{"formula": "CsCl-type IrGa", "sg": "Pm-3m", "case": "compare: structure", "xc": "LDA against the same structure relaxed again", "total energy in the local density approximation minus that of the lower structure in the attempt's report [meV per atom]": 7}